NbPd<sub>2</sub> (I4/mmm), (100) surface plane, 5.0 Å thick by r2SCAN+D3(BJ) → density of electronic states g(E) within roughly 0.2 eV on either side of the Fermi level 0.621 states/eV per atom
LaYNiCu (Amm2) by HSE06 → density of electronic states g(E) within roughly 0.2 eV on either side of the Fermi level 0.686 states/eV per atom
MgLaCuZn (F-43m), (110) surface, 9.7 Å film by r2SCAN+D4+SOC → density of electronic states g(E) within roughly 0.2 eV on either side of the Fermi level 0.557 states/eV per atom
Pt<sub>2</sub>NiAl<sub>4</sub> (R-3m) by vdW-DF3-opt2 → density of electronic states g(E) within roughly 0.2 eV on either side of the Fermi level 0.398 states/eV per atom
MnVSb2O8 (Cmmm), (100) surface, 9.7 Å film by HSE06 → density of electronic states g(E) within roughly 0.2 eV on either side of the Fermi level 0.079 states/eV per atom, spin polarization near E<sub>F</sub> 99.98 %, largest local magnetic moment (spin contribution) 3.480 μ_B
TiV4Pt5 (P4/mmm), (110) surface, 5.7 Å film by r²SCAN (remark: doubtful) → density of electronic states g(E) within roughly 0.2 eV on either side of the Fermi level 1.098 states/eV per atom, spin polarization near E<sub>F</sub> 25.91 %
Ti2CoZn (P4/mmm) by HISS → density of electronic states g(E) within roughly 0.2 eV on either side of the Fermi level 0.516 states/eV per atom, average v<sub>F</sub> 3.774 10⁵ m/s
AuGeP2 (I-42d) by optB88-vdW → density of electronic states g(E) within roughly 0.2 eV on either side of the Fermi level 0.490 states/eV per atom
Ge2Te3 (R-3m), sheet, 1 layer by TM → density of electronic states g(E) within roughly 0.2 eV on either side of the Fermi level 0.586 states/eV per atom
ScIrAl<sub>2</sub> (Cmcm) by LDA → density of electronic states g(E) within roughly 0.2 eV on either side of the Fermi level 0.590 states/eV per atom
BaPt<sub>2</sub>Zn<sub>2</sub> (I4/mmm), (100) surface plane, 6.5 Å thick by PBEsol (remark: doubtful) → density of electronic states g(E) within roughly 0.2 eV on either side of the Fermi level 0.318 states/eV per atom
AuZn<sub>5</sub> (P2<sub>1</sub>/m), (001) surface plane, 11.3 Å thick by optB88-vdW (remark: doubtful) → density of electronic states g(E) within roughly 0.2 eV on either side of the Fermi level 0.255 states/eV per atom
PtNi<sub>2</sub>, (001)-oriented film, ~11 Å thick, outermost Ni replaced by Cu by HSE06 (remark: doubtful: the cells may be in different spin or electronic states, so their differences needn't come from the stated change) → density of electronic states g(E) within roughly 0.2 eV on either side of the Fermi level 0.293 states/eV per atom, spin polarization near E<sub>F</sub> -27.22 %, largest local magnetic moment (spin contribution) 1.261 μ_B
Fe<sub>4</sub>Co<sub>3</sub>Pd (I4/mmm) by HISS → density of electronic states g(E) within roughly 0.2 eV on either side of the Fermi level 0.195 states/eV per atom, spin polarization near E<sub>F</sub> 1.50 %, largest local magnetic moment (spin contribution) 3.422 μ_B
RuNi<sub>4</sub> (I4/m), (110) surface plane, 4.0 Å thick by LDA → density of electronic states g(E) within roughly 0.2 eV on either side of the Fermi level 2.044 states/eV per atom
Sc<sub>2</sub>IrCo (Fm-3m) by r²SCAN → density of electronic states g(E) within roughly 0.2 eV on either side of the Fermi level 0.343 states/eV per atom, average v<sub>F</sub> 5.233 10⁵ m/s, spin polarization near E<sub>F</sub> 12.90 %, largest local magnetic moment (spin contribution) 1.283 μ_B